Calculated properties

crystal	system	functional	remark	result
NH2CH2CH2NH2(ads) → NH2CH2CH2NH(ads) + H(ads) on NiAl(110) with mixed Al/Ni termination	-	harmonic transition-state theory on r²SCAN+rVV10//rev-vdW-DF2	the same calculation in rev-vdW-DF2 missed its lab check on barriers	log10 of the forward rate constant in s⁻¹ at 200 °C 5.4; log10 of the forward rate constant in s⁻¹ at 300 °C 6.7; log10 of the forward rate constant in s⁻¹ at 400 °C 7.6; log10(k_rev/s⁻¹) at 300 °C, per site at unit coverages 4.2; log10 of the reaction probability per incident gas molecule at 300 °C 0.0
amorphous SiO2 containing one OH for every six silicon atoms (simulated as Si36O75H6)	one triplet O2 molecule	transition-state theory on rev-vdW-DF2 on r²SCAN+rVV10 geometries	not checked against measurements; the glass is a bond-switching model; the search can miss sites where the gas takes an electron or reacts; uncertain by an order of magnitude or more; a real film may be far more permeable	base-10 logarithm of the dilute-gas permeability P in mol/(m s Pa) at 25 °C, median across 5 cells -27.7; base-10 logarithm of the dilute-gas permeability P in mol/(m s Pa) at 200 °C, median across 5 cells -22.8; base-10 logarithm of the dilute-gas permeability P in mol/(m s Pa) at 400 °C, median across 5 cells -20.3
amorphous Si3N4 with 4.3 NH2 and 4.3 NH per nm²	reaction [C6H4N3]* + Mo(CO)6 → [C6H4N3]Mo(CO)5* + CO at a full inhibitor layer of benzotriazole (bound by benzotriazole + NH2* → C6H4N3* + NH3; 3.4 per nm²), 1.16 nm² cell, gas at 10 Pa	transition-state theory on rev-vdW-DF2//r²SCAN+rVV10	not checked against measurements; its edge-sharing tetrahedra may be unusually reactive; one patch of a glass that a learned potential made; other bonds change too; the slab has a lower form; with estimated vibrations	activation energy of the reaction from the adsorbed state, from the local Arrhenius slope at 250 °C 1.79 eV; log10 of the first-order rate constant for reaction of the adsorbed species, in s⁻¹, at 250 °C -5.0; log10(k_−1/s⁻¹) for the reverse step at 250 °C 7.1; log10 of the reactive uptake coefficient at 250 °C -17.7
Cl in place of one Si atom 0.4 Å below the Sc-terminated ScSi(010) surface	axes c < a < b, Cl relaxes off the site	rev-vdW-DF2	this method missed its lab check on pure metals; reference state: run without spin, though it may be magnetic	solute segregation energy (zero at the corresponding site 5.4 Å deep, negative where this site is more stable) -2.01 eV
a 5-layer stack of WSe2 in AbA BcB CaC BcB CbC stacking	sites lettered from the bottom, anions in capitals	HSE06 on r²SCAN+rVV10 geometries	not checked against measurements	conduction band minimum at 0.53 of the way along Γ–K relative to the top vacuum level -3.589 eV; fraction of the CBM state localized on layer 1 from the bottom 11 %; fraction of the CBM state localized on layer 2 from the bottom 22 %; fraction of the CBM state localized on layer 3 from the bottom 24 %; fraction of the CBM state localized on layer 4 from the bottom 29 %; fraction of the CBM state localized on layer 5 from the bottom 14 %
amorphous gallium-zinc oxide (1:2 Ga:Zn)	O atom (bonded to 1 Ga and 3 Zn; 3.15 Å from the defect) at interstitial H (charge -1; as a hydroxyl; nearest metals Zn at 2.5 Å, Zn at 2.7 Å, Zn at 2.8 Å, Ga at 2.9 Å and Ga at 3.0 Å)	LAK on r²SCAN geometries	such values missed their lab check; a learned potential made the glass; it may ionize in a larger cell; metals trap two of the electrons, and in HSE06 such forms are almost never as stable as charge +1; the sign means little, as η is near 1	¹⁷O quadrupole coupling constant (C_Q) -1.69 MHz
unimolecular decomposition of CoH2F(g) to CoH2(g) and F(g)	-	ωB97M-V//ωB97X-D3(BJ)	not checked against measurements; a ground state's spin is unsure; a species has a lower, rearranged form	bond dissociation energy D_0 3.26 eV
bare TiN(100)	bis(ethylcyclopentadienyl)ruthenium adsorbed on a full inhibitor layer of chlorotrimethylsilane (bound by SiMe3Cl → SiC3H9* + Cl*; 2.2 per nm²), 1.78 nm² cell, gas at 10 Pa	transition-state theory on optB88-vdW//r²SCAN+rVV10	not checked against measurements; with estimated vibrations	log10(equilibrium coverage) of the molecularly adsorbed species at 250 °C, as a fraction of sites and with reactions neglected -5.6
4H-silicon carbide	Be(Si), 4H polytype, hexagonal (h) Si site, charge -2, no free-carrier scattering, 1e20 defects/cm³	HSE06 (partly with r²SCAN force constants) + T-matrix and Boltzmann transport	the same calculation in r2SCAN missed its lab check on dopants that give free carriers; the change in the bonds probably reaches beyond the atoms calculated	average mass-only phonon-defect scattering rate at 2 THz 0.032 ns⁻¹; average mass-only phonon-defect scattering rate at 3 THz 0.16 ns⁻¹; average mass-only phonon-defect scattering rate at 4 THz 0.49 ns⁻¹; average mass-only phonon-defect scattering rate at 6 THz 2.6 ns⁻¹; average mass-only phonon-defect scattering rate at 8 THz 9.2 ns⁻¹; average mass-only phonon-defect scattering rate at 12 THz 63 ns⁻¹
one nickel atom on a free-standing graphene sheet with a single carbon vacancy	-	rev-vdW-DF2 on r²SCAN+rVV10 geometries	the same calculation in r2SCAN+rVV10 missed its lab check	E_sheet + E_free atom − E_sheet+atom at the most stable site 6.73 eV; saddle-point energy for permeation relative to the free atom -4.80 eV; energy relative to an adatom on the pristine sheet at its deepest site -5.22 eV; energy change from an adatom on the pristine sheet to the transition state for crossing the sheet -3.29 eV
the gas-phase dissociative ionization e⁻ + RuS2 → RuS⁺ + S + 2 e⁻	-	ωB97M-V//ωB97X-D3(BJ)	not checked against measurements; unsure, as CCSD(T) disagrees; a ground state's spin is unsure	minimum energy thermochemically required for the reaction at 0 K 11.74 eV
adlayer of MoCp on Mo(111)	1.55 nm² cell	rev-vdW-DF2	not checked against measurements; at best metastable in rev-vdW-DF2; a forced packing, past saturation	average formation energy per adsorbate at a coverage of 5.8 nm⁻², relative to bulk Mo and gas-phase CH4 and H2 5.68 eV